1. LaYIrGa (Amm2): DFT (PBEsol) electronic DOS in a window of about ±0.2 eV centered on the Fermi energy 0.832 states/eV per atom, mean magnitude of the group velocity on the Fermi surface 3.146 10⁵ m/s, Voigt–Reuss–Hill shear modulus 22.17 GPa, isotropic Young's modulus in the Voigt–Reuss–Hill (VRH) scheme 61.10 GPa, polycrystalline Poisson's ratio ν (Hill average) 0.378, longitudinal sound speed in the polycrystalline material 3.604 km/s
2. HfOsAs (P31m), neutral Os-site vacancy (V_Os), 27 atoms per supercell: HSE12s electronic DOS in a window of about ±0.4 eV centered on the Fermi energy 0.299 states/eV per atom